DFT results

1. wurtzite ZnO in P6_3mc, Cu at the Zn position next to Na at the Zn position (Cu_{Zn}–Na_{Zn}), charge -1, spin 1/2, about Cs symmetry, nucleus: Cu with 4 O at 1.86 to 2.00 Å, part of the defect and with the most spin: DD-PBE0 on HSE06 geometries (remark: not checked against measurements) e²Qq/h for ⁶³Cu 118 MHz
2. 3C-SiC in F-43m, Cu on Si's site, 3C polytype, charge 0, spin 3/2, about Td symmetry, nucleus: Cu with 4 C at 2.01 Å, part of the defect and with the most spin: r2SCAN on HSE06 geometries (remark: not checked against measurements) e²Qq/h for ⁶³Cu 0.00 MHz